Simulation summary

crystal; system; functional; remark; stable charge across the gap of β-Ga2O3 [e]
interstitial H near the interface of amorphous Al2O3 on β-Ga2O3(-201); 4.7 Å into the amorphous Al2O3 from interface 1, bonded to 1 O at charge +1, bonded to 2 Al at charge -1; HISS; "one site in one model; shallow levels aren't counted; its depth differs with its charge"; 1